Task: estimate the rev-vdW-DF2 result for the formation of Hacac* and Ir(acac)* from Ir(acac)2* and H* on Ir(211) (Hacac: acetylacetone (enol), acac: acetylacetonate) (remark: the saddle is only one stage's, and another may be higher; the barrier may be far too high, as the path may not begin at the reactant's lowest pose; DFT didn't follow the whole path).
Answer: length of the breaking Ir-O bond in the transition state 2.27 Å, forming O-H bond distance at the TS 1.34 Å, ν‡ (magnitude of the imaginary frequency, fixed slab) 1444 1/cm, net Bader charge of the adsorbate at the transition state -0.29 e and ZPE difference between transition state and initial state -0.06 eV